trigonal K<sub>3</sub>Nb<sub>3</sub>O<sub>12</sub>B<sub>2</sub> [P31m], hole transport by HSE06 + spin-orbit coupling -> maximum power factor divided by relaxation time at 300 K 14 ×10¹⁰ W/(m K² s), maximum power factor divided by relaxation time at 600 K 26 ×10¹⁰ W/(m K² s), maximum power factor divided by relaxation time at 900 K 33 ×10¹⁰ W/(m K² s)